Calculated properties

Compound & Symmetry & System & Theory & Surface energy per unit area [J/m2] \\
\hline
hexagonal ScReSi(10-11) surface & P-62m, hexagonal & - & r2SCAN meta-GGA & 2.17 \\
LiNdS2 & R-3m & (0001) surface & r2SCAN meta-GGA & 0.31 \\